DFT results

Within hybrid DFT (HSE06), Al on La's site next to Y on La's site in hexagonal La2O3 [P-3m1] (charge +1, spin 1/2, about C1 symmetry, nucleus: La with 7 O at 2.35 to 2.69 Å, 2.6 Å from the atom with the most spin) (remark: a lower, rearranged state exists; the isotropic part lacks core polarization) is found to have an A$_{iso}$(¹³⁹La) of -27.5 MHz and a ¹³⁹La dipolar hyperfine term A$_{dip}$ (A∥ = A$_{iso}$ + 2A_dip) of 4.97 MHz.